Simulation summary

a mean-field microkinetic model on rev-vdW-DF2 (worse than guessing on published processes) gives thermal CoSi2 ALD on Si-terminated CoSi2(111) with the β-diketonate precursor Co(acac)3 followed in turn by the co-reactants SiCl4 and H2 (doses: 10 Pa for 2 s then 100 Pa for 10 s then 100 Pa for 10 s, with 5 s purges, acac: acetylacetonate) (remark: this model missed its lab check; growth from the precursor alone may be false; the model has no sink for the precursor's carbon, so any that stays limits growth; no growth of CoSi2; that may be false, as this functional puts deposition too far uphill; not yet steady) a net Co growth per cycle (400 °C) of 0.069 atoms/nm² and a net Si growth per cycle (400 °C) of 0.032 atoms/nm².